Q: What does r²SCAN+rVV10 give for Br<sub>6</sub>Cs<sub>2</sub>MnSr (P-3m1, trigonal)?
A: The net magnetic moment is 0.50 μB per atom.

Q: What does PET-OMAD-S (machine-learned potential) give for 9R copper?
A: The bulk modulus is 152 GPa.
In the lab, Cu (Fm-3m) shows a bulk modulus of 140 GPa (cold-drawn).